1. Sr-substituted wurtzite Zn0.67Mg0.33O (8.33% cation-site substitution), stress-free, Zn28Mg16Sr4O48 SQS supercell, one configuration: r2SCAN (remark: not checked against measurements) √(C33^D/ρ) 6.46 km/s
2. Lu-substituted wurtzite AlN (16.7% cation-site substitution), (0001) film, equibiaxial strain +1%, one SQS realization, cell contents Al40Lu8N48: r2SCAN+rVV10 (remark: not checked against measurements) √(C33^D/ρ) 8.09 km/s
3. Zn and Si co-doped wurtzite AlN (8.33% and 8.33% of cation sites, respectively), (0001) film, equibiaxial strain +1%, one SQS realization, cell contents Al40Zn4Si4N48: LDA (remark: not checked against measurements) √(C33^D/ρ) 10.26 km/s
4. wurtzite AlN with Hf on 2.08% of the cation sites and C on 2.08% of the anion sites, stress-free, one quasi-random Al47HfCN47 cell: PBEsol √(C33^D/ρ) 10.37 km/s